Simulation summary

r²SCAN on HSE06 geometries gives Au on Si's site next to N on Si's site in diamond cubic Si (space group Fd-3m) (charge 0, spin 1, about C3v symmetry, nucleus: Au with 3 Si at 2.41 Å, part of the defect and with the most spin) (remark: transition-metal guests' couplings missed their lab check; the ground state is unsure; the orbital term is left out, and may be large) a ¹⁹⁷Au isotropic hyperfine coupling constant of -58.6 MHz and a gold-197 anisotropic hf parameter b (A∥ = a + 2b) of -10.5 MHz.